compound, space group, theory, maximum on-site magnetic moment [μB], spontaneous magnetization [T], absolute spin polarisation at the Fermi level [%], magnetic energy difference ΔE = E_other − EFM (lowest-energy other order) [meV per magnetic atom]
nickel selenide, P4/nmm, r2SCAN+rVV10, 0.73, 0.00, 0.0, -19.2